fluorinated monoclinic HfO2(001), with 7.6 bridging F per nm², recoil ejection of O from the surface, one trajectory with 10.74 eV imparted along the outward normal to O lying 0.21 Å below the uppermost atom and held to the surface by 2 O-Hf bonds, 1.06 nm² surface cell at 0 K / r²SCAN molecular dynamics / sphere-integrated magnetic moment on the O after 4.87 fs 0.00 Bohr magnetons / sphere-integrated magnetic moment on the O after 10.62 fs 0.00 Bohr magnetons / sphere-integrated magnetic moment on the O after 16.82 fs 0.64 Bohr magnetons / sphere-integrated magnetic moment on the O after 26.09 fs 1.08 Bohr magnetons / sphere-integrated magnetic moment on the O after 37.24 fs 1.20 Bohr magnetons / sphere-integrated magnetic moment on the O after 50.46 fs 1.30 Bohr magnetons